HSE06 on r2SCAN geometries gives an O atom (neighbours Ga at 1.94 Å (which has 4 O), Zn at 2.04 Å (4 O), In at 2.26 Å (4 O), In at 2.32 Å (6 O); 2.91 Å from the defect) at an O vacancy holding one H (charge +1; as H on metal; the missing O was bonded to 2 In and 1 Zn; nearest metals In at 1.9 Å, In at 2.0 Å, In at 3.2 Å, Zn at 3.4 Å and In at 3.4 Å) in InGaZnO₄ (amorphous, low density, 5.53 g/cm³) (remark: such values missed their lab check; a learned potential made the glass; includes a lasting rearrangement of the glass; the sign means little, as η is near 1) a quadrupole coupling C_Q of ¹⁷O of -3.44 MHz and a field-gradient asymmetry η of 0.95.